First-principles data

We ran rVV10 on N substituting for S (site 5 of 7) in W3Mo2S7Se3 (Cm) (1 in 14) (remark: doubtful) and found that its substitution energy E$_{sub}$ is 1.54 eV.
We ran PET-OMat-S (machine-learned potential) on Fe substituting for Bi (site 4 of 4) in Bi8Te3 (C2/m) (1 in 24) (remark: doubtful: it includes the strain energy of another functional's geometry) and found that its substitution energy E$_{sub}$ is 2.56 eV.